Computed values

Compound	Symmetry	Functional	Result
monoclinic ZnFeVO4	#12	r2SCAN+U	shear modulus 70.7 GPa; Young's modulus 188 GPa; Poisson ratio 0.33; density 5.25 g/cm³; hydrostatic bulk modulus 186 GPa; universal anisotropy index 0.33
TaAsO4	Pc	DFT (r2SCAN)	energy above hull 59 meV/atom; cohesive energy 5.97 eV/atom; density 6.85 g/cm³; formation energy with spin-orbit coupling -2.269 eV/atom
monoclinic Pd8Ga2As	#12	DFT (r2SCAN)	absorption of a small sphere in water (400 to 700 nm) 18 μm²/μm³; absorption of a small sphere in water (700 to 1350 nm) 5.7 μm²/μm³
CrAl	Fd-3m	DFT (r2SCAN)	formation energy -0.17 eV/atom